Simulation summary

wurtzite GaN in P63mc, Be on Ga's site next to Fe on Ga's site, charge 0, spin 3, about C1 symmetry, nucleus: Fe with 4 N at 1.96 to 1.98 Å, part of the defect and with the most spin | HSE (remark: transition-metal guests' couplings missed their lab check; a state with opposed spins is lower; not HSE06's ground state; the orbital term is left out, and may be large) | isotropic component of the ⁵⁷Fe A tensor -12.8 MHz | anisotropic ⁵⁷Fe hyperfine coupling constant b (A∥ = a + 2b) -0.04 MHz